First-principles data

| formula | space group | case | theory | remark | result |
|---|---|---|---|---|---|
| PtPd3Ge4 | Pm | - | SevenNet-l3i5 (machine-learned potential) | without LO-TO splitting | highest phonon wavenumber at q = 0 (without LO–TO splitting) 206 cm^-1 |
| TiSe₅ | Cmcm, orthorhombic | (010) plane strained biaxially by -1.2% | r2SCAN+D3(BJ) | - | atomic volume 23.7 Å3/atom |